PBEsol run on a single W adatom on monolayer MoS2 (remark: the same calculation in r2SCAN+rVV10 missed its lab check on metal adatoms; the adatom is metastable, as it's lower once it enters or rearranges the surface) finished: E_b of the adatom relative to the free atom (negative = bound) = -2.549 eV
r2SCAN ΔSCF run on low-density amorphous InGaZnO4 (5.53 g/cm³), Zn atom (neighbours O at 1.90 and 1.96 Å; H at 1.55 Å; nearest metal Zn at 2.98 Å; 1.55 Å from the defect) at an O vacancy holding two H (charge 0; as two H on metals; the missing O was bonded to 3 In and 1 Ga; nearest metals Ga at 1.9 Å, In at 2.3 Å, In at 2.4 Å, In at 2.8 Å and In at 3.6 Å) (remark: not checked against measurements; a learned potential made the glass; includes a lasting rearrangement of the glass) finished: Zn 2p XPS binding energy shift vs. the mean over Zn atoms in the defect-free film = 0.49 eV
TASK on r2SCAN geometries run on InGaZnO4 (R3m) with Al on 6.25% of the Zn sites (7.7×10²⁰ cm⁻³), crystal with Ga and Zn in separate layers, periodic array of neutral dopants, at the undoped r2SCAN lattice, no spin-orbit coupling (remark: not checked against measurements) finished: M_rms·V_cell for dopant scattering of electrons (q = 0.60 Å⁻¹, states 1.09 eV from E_c) = 3 eV Å³
optB88-vdW//rev-vdW-DF2 run on MoOBr2(ads) on Mo3Si(110) with Si termination (remark: the same calculation in rev-vdW-DF2 missed its lab check on binding energies) finished: ΔG_ads (harmonic approximation, 200 °C, 10 Pa) = -2.58 eV, ΔG_ads (harmonic approximation, 300 °C, 10 Pa) = -2.28 eV, ΔG_ads (harmonic approximation, 400 °C, 10 Pa) = -1.98 eV
r2SCAN+rVV10 run on isolated Cu adatom on Cu(100) with 0.25 ML of Mg substituted into the surface layer (remark: this method missed its lab check on metal adatoms; the added element's arrangement is assumed; one such structure, met by chance) finished: adsorption energy relative to the gas-phase atom after incorporation into or restructuring of the surface = -3.553 eV
r2SCAN run on monoclinic ordered In0.125Al0.875N in Cm, monoclinic, molybdenum substitutional on indium (Mo_In), ordered phase of the alloy finished: Bader charge of the Mo atom in charge state +3 = 2.32 e, Bader charge of the Mo atom in charge state +2 = 2.08 e, Bader charge of the Mo atom in charge state +1 = 1.82 e, Bader charge of the Mo atom in charge state 0 = 1.45 e, Bader charge of the Mo atom in charge state -1 = 1.11 e
detailed balance with unit sticking on r2SCAN+rVV10//rev-vdW-DF2 run on CH2CH2CH2CH2CHCH ring adsorbed on Co(0001) (remark: the same calculation in rev-vdW-DF2 missed its lab check on binding energies) finished: lg(k_des/s⁻¹) at T = 200 °C = 3.6, lg(k_des/s⁻¹) at T = 300 °C = 6.0, lg(k_des/s⁻¹) at T = 400 °C = 7.7
CCSD(T)//PBE0-D3(BJ) run on gas-phase reaction BFCl2 → BCl2 + F (remark: not checked against measurements) finished: bond strength as the dissociation enthalpy at T = 298 K = 686.4 kJ mol⁻¹
r2SCAN run on a-InZnO (In:Zn = 1:3), O atom (bonded to 2 In and 2 Zn; 2.71 Å from the defect) at an O vacancy holding one H (charge -1; as H on metal; the missing O was bonded to 1 In and 3 Zn; nearest metals Zn at 1.5 Å, Zn at 2.0 Å, Zn at 2.1 Å, In at 2.1 Å and In at 3.5 Å) (remark: such values missed their lab check; a learned potential made the glass; it may ionize in a larger cell; metals trap two of the electrons, and in HSE06 such forms are almost never as stable as charge +1) finished: C_Q(¹⁷O) = -1.53 MHz, electric-field-gradient (EFG) asymmetry η = 0.19
ωB97M-V//ωB97X-D3(BJ) run on gas-phase dissociative electron attachment e⁻ + InCl2(OSiMe3) → InCl(OSiMe3)⁻ + Cl (remark: not checked against measurements) finished: thermochemical threshold at 0 K = 0.54 eV
scalar-relativistic Hartree-Fock run on isolated neutral C–Hg atom pair, lowest electronic state found, relative to the separated-atom limit (remark: not checked against measurements) finished: interatomic potential at 1.8 Å = 1.341 eV, interatomic potential at 2 Å = 0.332 eV
PBEsol ΔSCF on r2SCAN+rVV10 geometries run on surface-hydroxylated bixbyite-structured In2O3(111) bearing 3.4 bridge-bonded OH per nm², surface In atom (bonded to 5 O; 1.5 Å below the adsorbate-free surface's top heavy atom) beside the adsorbed product of the step O-H* + HfCl4 → O-HfCl3* + HCl, at a coverage of 0.56/nm² (remark: its lab check passed, but had no case like this; the product may have lower forms) finished: In 3d5/2 binding energy shift relative to the substrate peak = 0.48 eV
PBEsol ΔSCF on r2SCAN+rVV10 geometries run on uncovered (111) face of CoSi2 with a terminal silicon–cobalt–silicon trilayer, C atom (bonded to 3 H and C; one of 4 alike) of intact adsorbed SiH2(NEt2)2, at a coverage of 0.91/nm² (remark: not checked against measurements; partly dissociated, with a bond stretched by over 18%; at best metastable, as a reacted form is lower) finished: core-level C 1s binding-energy shift (relative to C bonded to 3 H and C in gaseous SiH2(NEt2)2, after adding the adsorbate-free surface's work function) = -0.47 eV
PBEsol on rescaled r2SCAN geometries run on tetragonal molybdenum disilicide in I4/mmm, tetragonal, self-supporting film (orientation (110), thickness 1.81 nm), 8-atomic-layer slab, ordered F adsorption on the top side at a coverage of 5.6 × 10¹⁴ atoms/cm², conduction along [1-10] at 300 K (remark: not checked against measurements) finished: width-normalized ballistic conductance = 6.22 G₀/nm, specific ballistic conductance G_b/A = 0.267 ×10¹⁵ S/m², ballistic conductance per area normalized to the bulk value = 2.19, fraction of bulk conductivity at the same constant scattering time = 1.32, ballistic conductance normalised by that of the bare film for the same transport direction = 0.813
r2SCAN+rVV10 run on tetragonal P4mm BaTiO3(001) ferroelectric capacitor with Ag(001) electrodes under short-circuit boundary conditions, 17 cation planes thick, ending in TiO2, fcc Ag strained to fit the film, abrupt single-domain model (remark: not checked against measurements) finished: minimum principal strain of the electrode matched to the film (tensile positive) = -2.9 %, higher principal misfit strain in the electrode fitted to the film (+ tensile, − compressive) = -2.9 %
r2SCAN-D4/SMD//B3LYP-D4 run on the aqueous cleavage of the Zr-O bond of ZrF3-OZr(OH)3 (a cluster model of ZrO2) by F⁻, 3 further explicit waters, etchant at 1 mol/L, an alternative to the lowest path found, a path on which the metal first binds the new group (remark: this method missed its lab check; the metal has fewer neighbors than in many solids, so may react far more easily than its film; the metal may hold too few waters; ωB97M-V's barriers on metals are below measured ones; forms with a further bridge, which can be much lower, were left out) finished: Gibbs energy of activation at 25 °C taken as the largest increase from the reactants or any preceding minimum = 64.2 kJ mol⁻¹
ωB97M-V/SMD//B3LYP-D4 run on the aqueous cleavage of the Si-Si bond of SiH(SiH3)2-SiH3 (a cluster model of silicon) by two HF, 3 further explicit waters, etchant at 1 mol/L, its parts already together, associative path (remark: this method missed its lab check; the change with temperature is unreliable) finished: Gibbs energy of activation at 80 °C taken as the largest increase from the reactants or any preceding minimum = 142.3 kJ mol⁻¹, log10 of the per-bond transition state theory rate in s⁻¹ at 80 °C with 1 M preformed etchant complex = -8.2
HISS run on 4H-silicon carbide, boron interstitial defect (B_i), total spin moment of 0 μB in the +3 charge state and 1 μB in the +2 charge state, with a metastable structure in the +2 charge state (remark: one vibration describes it poorly; such barriers missed their lab check, and real ones can be far lower) finished: hole capture barrier E_b (classical, CCD, initial charge state q = +2) = 0.31 eV
PBE0-D3(BJ)//ωB97X-D3(BJ) run on the gas-phase reaction Hf(CH3O)(MeCp)2(CH3) + B(OH)(OSiH3)2 → Hf(OB(OSiH3)2)(CH3O)(MeCp)(CH3) + MeCpH, second reactant: a molecular model of boron's hydroxyl; surface modeled: silica; MeCpH: 1-methylcyclopentadiene (remark: not checked against measurements) finished: enthalpy of reaction at 298 K = -13.6 kJ mol⁻¹
optB88-vdW//rev-vdW-DF2 run on CH3CHCH2* → CH2CHCH2* + H* step on the Si-terminated PtSi(011) slab (axes b < a < c) (remark: the same calculation in rev-vdW-DF2 missed its lab check; no saddle, as the path falls straight to the products) finished: energy of the highest point on the proposed path relative to the adsorbed reactant = 1.12 eV, E_a,app along the proposed path (gas-phase reactant as reference) = -0.59 eV
optB86b-vdW on r2SCAN geometries run on orthorhombic molybdenum mononitride in Pnma, orthorhombic, copper substitutional on molybdenum (Cu_Mo) (remark: not checked against measurements; the perfect host can distort, which makes this less sure) finished: dissolution energy of Cu with elemental bulk Cu and Mo as reference states = 2.06 eV
r2SCAN ΔSCF on r2SCAN+rVV10 geometries run on α-cristobalite SiO2(101) surface with 4.9 single silanol groups per nm², Hf atom (in Cl3HfOZn; bonded to O and 3 Cl) of the adsorbed product of the step Zn-O-H* + HfCl4 → Zn-O-HfCl3* + HCl (earlier: ZnMe2 binds at O-H and loses Me as CH4, then H2O replaces the grafted group's Me with OH, releasing CH4), at a coverage of 0.61/nm² (remark: not checked against measurements; the product may have lower forms; less sure for a transition metal in a compound) finished: Hf 4f7/2 BE shift from Hf with 4 bonded Cl neighbors in HfCl4 vapor = -1.47 eV, initial-state Hf 4f7/2 chemical shift referenced to Hf bonded to 4 Cl atoms in the free HfCl4 molecule = -0.94 eV, final-state effect on the Hf 4f7/2 core-electron binding energy shift from Hf bonded to 4 Cl in gaseous HfCl4 = -0.53 eV
harmonic transition-state theory on optB88-vdW//rev-vdW-DF2 run on the reaction Mo(N(CH3)2)4* → Mo(CH3NCH2)(N(CH3)2)3* + H* on Mo(110) precovered with 9.1 C per nm², 1.75 nm² cell (remark: the same calculation in rev-vdW-DF2 missed its lab check on clean surfaces' barriers; the surface itself rearranges; the layer rearranges into a lower form than its reference; it may split as it lands; the layer has a lower arrangement that the search missed; counts from the reactant's rearranged layer; may include a further rebuilding of the surface) finished: log10(k_1/s⁻¹), forward step, T = 200 °C = 4.4, log10(k_1/s⁻¹), forward step, T = 300 °C = 5.9, log10(k_1/s⁻¹), forward step, T = 400 °C = 6.9
LAK run on interstitial hydrogen in a monoclinic HfO2(010) stack between TiN(001) electrodes, 1.7 Å from the outermost atomic plane of the electrode at interface 1, 9.4×10¹³ cm⁻² (remark: one site in one model; includes another atom's leaving its site) finished: number of electrons transferred from the defect to the electrode (Bader) = -0.41, net atomic charge of H from Bader analysis = -0.68 e